First-principles data

Within optB88-vdW//rev-vdW-DF2, adsorbed SiHN(CH₃)₂ on Si–Ti-terminated C54-TiSi₂(131) (lattice constants ordered a < b < c) (remark: the same calculation in rev-vdW-DF2 missed its lab check) is found to have a formation energy relative to CH₄(g), NH₃(g), SiH₄(g) and H₂(g) of -0.37 eV. Within B2GP-PLYP-D3(BJ)//ωB97X-D3(BJ), the gas-phase ion-pair formation e⁻ + BHEt → BEt⁺ (rearranged) + H⁻ + e⁻ (remark: not checked against measurements) is found to have a 0 K thermochemical limit for the reaction of 11.14 eV. A Fe substitutional on Ti (Fe_Ti) in anatase TiO₂ (No. 141) (charge -2, spin 2, about D2d symmetry, nucleus: O with 2 Ti at 1.83 to 1.91 Å and 1 Fe at 2.04 Å, 2.04 Å from the atom with the most spin, mean of 4 alike) was studied in HSE06, where its isotropic ¹⁷O hyperfine constant A_iso equals -12.9 MHz, its ¹⁷O axial hyperfine parameter b with A∥ = a + 2b equals -1.16 MHz, its ¹⁷O CQ equals -0.70 MHz, its quadrupole asymmetry parameter equals 0.06, its atomic spin population (Voronoi partitioning) equals 0.038 electrons and its integrated s spin density inside the atomic PAW sphere equals 0.006 electrons. the aqueous cleavage of the Si-N bond of Si(NH2)2F-NH2 (a cluster model of silicon nitride) by water (3 further explicit waters, in pure water, associative path) was studied in ωB97M-V/SMD//B3LYP-D4 (remark: this method missed its lab check; ωB97M-V's Si-N barriers are far below those from measured etch rates), where its overall free-energy barrier ΔG‡ (25 °C, largest climb from the reactants or any earlier minimum) equals 67.4 kJ mol⁻¹ and its log10 of the pseudo-first-order Eyring rate constant per bond in s⁻¹ at 25 °C in pure water equals 1.0. the reaction SiICH₃* → CH₃* + SiI* on Si-terminated PtSi(011) (axes b < a < c) was studied in rev-vdW-DF2 (remark: this method missed its lab check), where its activation barrier relative to the adsorbed reactant equals 1.15 eV. Within dielectric-dependent range-separated hybrid r2SCAN, a double sulfur vacancy on adjacent sites of one atomic plane in suspended monolayer 2H-MoS₂ (remark: such values missed their lab check) is found to have a double acceptor level (2−/−) above Ev of 2.86 eV, a double acceptor level (2−/−) below Ec of -0.10 eV and a charge-state transition energy E(-1/-2) on the absolute vacuum scale of -3.80 eV. The reaction Sn-O + HF → Sn-F + H-O of one molecule with one Sn-O bond in amorphous phase of SnO₂ (for cleavage of one 2.05 Å bond selected for a low transition-state energy, where the attacked Sn has 5 O neighbors and the departing O has 3 Sn neighbors, with angles of 106° and 126° to the bond at that O) was studied in r2SCAN+rVV10 (remark: this method missed its lab check on reaction energies; a learned potential made the glass; other bonds change too; the search is unsure in glasses with a metal; the molecule falls apart with no barrier; the attacked bond doesn't fully break), where its energy of the product minus that of the free molecule plus the empty glass equals -1.16 eV. the gas-phase abstraction Ta((CH3)3CN)(N(CH3)2)3 + H → Ta((CH3)3CN)(CH3NCH2)(N(CH3)2)2 + H2 was studied in ωB97M-V//ωB97X-D3(BJ) (remark: this method missed its lab check on transition metals' reaction enthalpies), where its enthalpy change of the reaction at 298 K equals -58.1 kJ mol⁻¹, its ΔrG(100 °C, 1 bar) equals -71.7 kJ mol⁻¹, its ΔrG(200 °C, 1 bar) equals -75.5 kJ mol⁻¹, its ΔrG(300 °C, 1 bar) equals -79.5 kJ mol⁻¹ and its ΔrG(400 °C, 1 bar) equals -83.5 kJ mol⁻¹. thermal ALD of Ru on Ru(0001) from [RuCl2(CO)3]2, then O2 (doses: 10 Pa for 2 s then 100 Pa for 10 s, with 5 s purges) was studied in a mean-field microkinetic model on RPBE//rev-vdW-DF2 (worse than guessing on published processes) (remark: this model missed its lab check; the model has no sink for the precursor's carbon, so any that stays limits growth; etching; that may be false, as this functional puts deposition too far uphill; etching may be this functional's error), where its net number of Ru atoms deposited per unit area per cycle at 400 °C equals -1.0 atoms/nm². Within detailed balance with unit sticking on rev-vdW-DF2, Zn(Me-amd)(C2H5) adsorbed on Ir(111) (Me-amd: N,N'-dimethylacetamidinate) (remark: this method missed its lab check on binding energies) is found to have a log10 k_des (s⁻¹) at 200 °C of -10.3, a log10 k_des (s⁻¹) at 300 °C of -4.7 and a log10 k_des (s⁻¹) at 400 °C of -0.8. Within HISS + one-dimensional multiphonon theory with HSE06 coupling, a P substitutional on Si (P_Si) in β-Si₃N₄ (N↑ − N↓ equivalent to 1 μB at q = 0 and 0 μB at q = -1, higher-lying local minimum at q = 0) (remark: one charge is never the lowest (negative U); it has rearranged away from the named sites; one vibration describes it poorly; near or past the s-wave limit, so it only shows fast capture; such values missed their lab check badly, and real capture can be far faster) is found to have a σn(T = 300 K) for direct multiphonon capture of an electron at a defect of charge 0 of 2.9e-12 cm². the NiCl⁺ + Br + 2e⁻ channel in electron ionization of gaseous NiClBr was studied in PBE0-D3(BJ)//ωB97X-D3(BJ) (remark: not checked against measurements), where its 0 K thermochemical limit for the reaction equals 12.42 eV.